Computed values

At the r²SCAN with HSE06 band edges level, P_Al in aluminium arsenide shows a (2+/+) thermodynamic transition level above the valence band edge of 0.76 eV, a (2+/+) thermodynamic transition level below the conduction band edge of 1.33 eV, a (+/0) thermodynamic transition level above the valence band edge of 1.23 eV, a donor ionization energy (+/0) of 0.86 eV, an acceptor ionization energy (0/−) of 1.96 eV and a (0/−) thermodynamic transition level below the conduction band edge of 0.12 eV. At the HSE06 hybrid DFT level, tin adatom on a free-standing trigonal-prismatic (2H) MoTe2 monolayer (remark: the defect holds the carrier little better than the perfect sheet does; such values missed their lab check) shows an acceptor ionization energy (0/−) of 1.57 eV, a (0/−) thermodynamic transition level below the conduction band edge of 0.00 eV and a (0/-1) transition level referenced to vacuum of -3.65 eV. According to r²SCAN+rVV10 with HSE06 band edges, Ru_i in 2H-tungsten(IV) selenide [P63/mmc] (remark: a lower state may be missing; less sure for a partly filled d or f shell) has a (+/0) thermodynamic transition level above the valence band edge of 0.54 eV, a donor ionization energy (+/0) of 0.97 eV, an acceptor ionization energy (0/−) of 0.92 eV and a (0/−) thermodynamic transition level below the conduction band edge of 0.58 eV. At the HISS level, Se_N in β-trisilicon tetranitride (N sublattice position coordinated by 3 Si atoms, mean separation 1.74 Å, total spin magnetization 0 μB (charge state +1), 1 μB (charge state 0), metastable state of the 0 defect) (remark: one charge is never the lowest (negative U); this method missed its lab check) shows a (+/0) thermodynamic transition level above the valence band edge of 5.19 eV and a donor ionization energy (+/0) of 1.44 eV. According to DD-r²SCAN, N_O in α-quartz silicon(IV) oxide (lowest-energy structure taken separately for each charge) (remark: not checked against measurements) has a (+/0) thermodynamic transition level above the valence band edge of 3.06 eV, a dε(+1/0)/dP, referenced to the VBM of -2 meV/GPa and a ∂(E_CBM − ε(+1/0))/∂P of 131 meV/GPa. At the DD-RSH-CAM level, N_O in lead zirconate titanate 50/50 [R3m] (occupying Wyckoff position 9b, surrounded by 1 zirconium, 1 titanium and 1 lead atoms at 2.19 Å on average) (remark: this method missed its lab check) shows a (4+/−) thermodynamic transition level above the valence band edge of 1.63 eV and a (4+/−) thermodynamic transition level below the conduction band edge of 2.75 eV. According to r²SCAN+rVV10+SOC, an adatom of H on free-standing monolayer 2H-MoSe2 (remark: the same atoms are lower as another defect; such values missed their lab check) has a (+/0) thermodynamic transition level above the valence band edge of 0.60 eV, a donor ionization energy (+/0) of 0.86 eV, a (+1/0) transition level referenced to vacuum of -4.88 eV, an acceptor ionization energy (0/−) of 1.43 eV, a (0/−) thermodynamic transition level below the conduction band edge of 0.03 eV and a (0/-1) transition level referenced to vacuum of -4.05 eV. At the r²SCAN with HSE06 band edges level, W_i in cubic yttrium sesquioxide [Ia-3] (remark: a lower state may be missing; spin-orbit coupling matters here, and is left out; less sure for a partly filled d or f shell; an unsure finite-size correction; a charge may not be stable; the host's gap may be too narrow) shows a (5+/4+) thermodynamic transition level above the valence band edge of 1.86 eV, a (5+/4+) thermodynamic transition level below the conduction band edge of 3.79 eV, a (4+/3+) thermodynamic transition level above the valence band edge of 1.92 eV, a (4+/3+) thermodynamic transition level below the conduction band edge of 3.74 eV, a (3+/2+) thermodynamic transition level above the valence band edge of 3.14 eV and a (3+/2+) thermodynamic transition level below the conduction band edge of 2.52 eV. According to r2SCAN meta-GGA, interstitial La in amorphous LaAlO3 (ensemble mean over amorphous models, lowest-energy site in each) (remark: not checked against measurements; a learned potential made the glass; charge or spin leaves the guest in some cells) has a (3+/2+) thermodynamic transition level above the valence band edge of 3.24 eV. According to HSE06 + a hydrogenic model with r²SCAN's band mass, C_Zn in ordered inverse spinel dizinc stannate [P4122] (site 4a, first coordination shell 6 × O, average site–O distance 2.13 Å) (remark: a lower state may be missing; the host's gap may be too narrow) has a (2+/+) thermodynamic transition level above the valence band edge of 3.22 eV, a (2+/+) thermodynamic transition level below the conduction band edge of 0.11 eV, a (+/0) thermodynamic transition level above the valence band edge of 3.30 eV and a donor ionization energy (+/0) of 0.03 eV. According to r²SCAN+rVV10+SOC, P on S's site beside a vacancy of S across the layer in free-standing monolayer 2H-MoS2 (remark: such values missed their lab check) has a (+/0) thermodynamic transition level above the valence band edge of 0.02 eV, a donor ionization energy (+/0) of 1.71 eV, a (+1/0) transition level referenced to vacuum of -6.11 eV, an acceptor ionization energy (0/−) of 0.92 eV, a (0/−) thermodynamic transition level below the conduction band edge of 0.81 eV and a (0/-1) transition level referenced to vacuum of -5.20 eV. According to G0W0@r²SCAN + r²SCAN relaxation energies, interstitial Cu in ferroelectric LiNbO3 [R3c] (remark: a lower state may be missing; less sure for a partly filled d or f shell; the host's gap is unsure; the guest may have taken a host atom's site; a doubtful quasiparticle; not converged with the cell's size; not checked against measurements) has a (2+/+) thermodynamic transition level above the valence band edge of 3.71 eV.